DFT results

We ran vdW-DF-C09 on Lu incorporated on the Ta sublattice in baddeleyite-type TaNO (6.25% Lu substitution) (remark: doubtful: the moment doesn't fit the electron count, so bands are partly filled on this k-mesh) and found that its total magnetic moment per cell is 1.428 μB and its maximum local spin moment is 0.332 μB.
We ran r2SCAN+SOC on Ag incorporated on the Zn sublattice in La-Zn-Ga compound La3Zn2Ga (#123) (substitution level 1/8) and found that its mean density of states in a window of roughly ±0.4 eV centred on EF is 0.861 states/eV per atom.
We ran SOGGA on B incorporated on the Si sublattice in CdSiAs2 (#115) (substitution level 1/8) and found that its substitution energy E_sub is 1.04 eV.
When Co incorporated on the Ir sublattice in Sc-Ir compound Sc2Ir (#227) (substitution level 1/8) is calculated with SevenNet-l3i5 (machine-learned potential), the substitution energy E_sub is 1.37 eV.
When the (11-20) surface plane of nickel carbide (Ni3C) (#182) (slab thickness = 6.8 Å) is calculated with GGA-PBEsol, the mean density of states in a window of roughly ±0.2 eV centred on EF is 0.772 states/eV per atom.
When the (100) surface plane of magnesium nickel oxide (Mg4NiO5) (#12) (slab thickness = 12.8 Å) is calculated with GGA-PBEsol, the maximum local spin moment is 1.548 μB.
When the Pd-Ga-Sn compound Pd9GaSn2 (#107) is calculated with r²SCAN, the unit-cell edge length a is 4.028 angstrom and the cell length c is 23.03 angstrom.
We ran GGA-PBEsol on the (010) surface of Ga (Cmcm) (12.0 Å film) and found that its surface formation energy is 0.72 J/m2. As measured, Ga (Cmce) has a mean surface energy of 0.77 J/m² (293 K).
When Sc8CAs3S3 (#166) is calculated with r2SCAN+D3(BJ)-ATM, the mean density of states in a window of roughly ±0.4 eV centred on EF is 0.503 states/eV per atom.
We ran HSEsol on the (110) surface plane of Tl2GeF6 (#225) (slab thickness = 6.0 Å) and found that its theoretical lowest direct band-gap energy E_dir is 6.133 eV.
When a neutral N-on-Ga antisite defect in strontium copper gallium nitride (SrCuGaN) (#129) (pure-element reservoirs, 32-atom supercell) is calculated with r2SCAN+SOC (remark: doubtful: it includes the strain energy of another functional's geometry), the formation energy E_f is 1.82 eV.
We ran PBEsol+SOC on the (0001) surface of MnIr2Al4 (R-3m) (13.4 Å film) (remark: doubtful: it includes the strain energy of another functional's geometry) and found that its surface formation energy is 1.78 J/m2.